Computed values

According to r²SCAN+rVV10, a surface O atom (bonded to 3 Al, and to Zr of the adsorbate; 0.1 Å below the adsorbate-free surface's top heavy atom; one of 3 alike) beside reacted ZrCp(NMe2)3 (split into C6H18N3Zr (on Al and O) and C5H5 (on Al)) on clean α-Al2O3(0001) slab (adsorbed at a surface density of 0.73 × 10¹⁴ per cm²) (remark: other products may be lower) has a shortest O–Al bond length of 1.80 Å, a longest O–Al bond of 1.99 Å and a length of the O-Zr bond to the adsorbed species of 2.19 Å.